Simulation summary

AZTS (I-4, no. 82) was studied in DFT-HSE06, where its calculated lowest direct bandgap equals 1.64 eV.